DFT results

Q: What does PBEsol ΔSCF on r2SCAN+rVV10 geometries give for a C atom (in C4H12NO3Si; bonded to 3 H and Si; one of 2 alike) of the adsorbed product of the step O-SiMe2(NMe2)* + O3 → O-SiMe2(NMeCH2-OOOH)* (earlier: SiMe2(NMe2)2 binds at O-H and loses NMe2 as HNMe2) on α-cristobalite SiO2(101) with 4.9 single silanols per nm² (coverage 0.61 per nm²) (remark: not checked against measurements; the product may have lower forms)?
A: The C 1s binding energy shift relative to C bonded to 3 H and one Si in gas-phase SiMe2(NMe2)2 is 0.19 eV.

Task: estimate the PBEsol ΔSCF on r2SCAN+rVV10 geometries result for a C atom (in CH3O; bonded to 3 H and O) of the adsorbed product of the step MeOH → OMe* + H* (MeOH dissociates at a bond to H) on Mo(110), with half a layer of O in threefold hollows (2×1) (coverage 0.89 per nm²) (remark: not checked against measurements; the product may have lower forms).
Answer: core-level C 1s binding-energy shift (relative to C bonded to 3 H and O in gaseous MeOH, after adding the adsorbate-free surface's work function) -1.42 eV

Task: estimate the PBEsol ΔSCF on r2SCAN+rVV10 geometries result for a C atom (bonded to 3 H and C; one of 4 alike) of intact adsorbed Hf(NEtMe)4 on pristine α-Al2O3(0001) (θ = 0.73 nm⁻²) (remark: not checked against measurements).
Answer: C 1s binding energy shift relative to C bonded to 3 H and one C in gas-phase Hf(NEtMe)4 -0.52 eV

Q: What does PBEsol ΔSCF on r2SCAN+rVV10 geometries give for a C atom (in C14H17Ru; bonded to 3 H and C; 4.9 Å above the adsorbate-free surface's top heavy atom) of reacted Ru(EtCp)2 (split into C14H17Ru (on Ir) and H (on Ir)) on clean (111) surface of iridium (θ = 0.98 nm⁻²) (remark: not checked against measurements; other products may be lower; the hole is probably overscreened in this small cell; a charge-transfer final state, so the main line may lie higher)?
A: The core-level C 1s binding-energy shift (relative to C bonded to 3 H and C in gaseous Ru(EtCp)2, after adding the adsorbate-free surface's work function) is 0.70 eV.

Q: What does RPBE ΔSCF on r2SCAN+rVV10 geometries give for a C atom (bonded to H, 2 C and Ru; one of 5 alike) of intact adsorbed Ru(EtCp)2 on clean (0001) surface of ruthenium (θ = 0.99 nm⁻²) (remark: not checked against measurements; at best metastable, as a reacted form is lower; the hole is probably overscreened in this small cell; a charge-transfer final state, so the main line may lie higher)?
A: The C 1s BE shift from Ru(EtCp)2 vapor (reference atom: C bonded to H, 2 C and Ru, with heavy neighbors at 1.43, 1.43 and 2.18 Å), with the work function of the surface before adsorption added is 0.29 eV.

Q: What does PBEsol ΔSCF on r2SCAN+rVV10 geometries give for a C atom (bonded to 3 H and C; C-C 1.53 Å; one of 2 alike) of intact adsorbed GaEt3 on bare Si(100) in the p(2×2) buckled-dimer reconstruction (θ = 0.85 nm⁻²) (remark: not checked against measurements; at best metastable, as a reacted form is lower)?
A: The C 1s binding energy shift relative to C bonded to 3 H and C in gas-phase GaEt3 is -1.44 eV.

Task: estimate the r2SCAN ΔSCF on r2SCAN+rVV10 geometries result for a C atom (in a molecule with no bond to the surface; bonded to H and 2 O) of intact adsorbed HCOOH on amorphous Si3N4 (NH2: 4.3 nm⁻², NH: 4.3 nm⁻²) (θ = 0.86 nm⁻²) (remark: not checked against measurements; one small patch, and a learned potential made the glass; the surface is metastable, as it has a lower form; less sure, as electrons probably drifted into a level that the hole pulls down).
Answer: ΔBE(C 1s) vs. C bonded to H and 2 O in HCOOH(g) -2.77 eV and final-state (screening) part of the C 1s shift (relative to C bonded to H and 2 O in gaseous HCOOH) -1.72 eV

Task: estimate the HSE06 ΔSCF on r2SCAN+rVV10 geometries result for a C atom (in C5H6OZr; bonded to H, 2 C and Zr; one of 5 alike) of the adsorbed product of the step (O)2Zr(C5H5)(NMe2)* + H2O → (O)2Zr(C5H5)(OH)* + HNMe2 (earlier: ZrCp(NMe2)3 binds at O-H and loses NMe2 as HNMe2, then the grafted group loses NMe2 as HNMe2 to another O-H) on hydroxylated monoclinic ZrO2(-111), with 4.5 bridging OH per nm² (coverage 0.75 per nm²) (remark: not checked against measurements; the product may have lower forms).
Answer: core-level C 1s binding-energy shift (relative to C bonded to H, 2 C and Zr in gaseous ZrCp(NMe2)3) -0.58 eV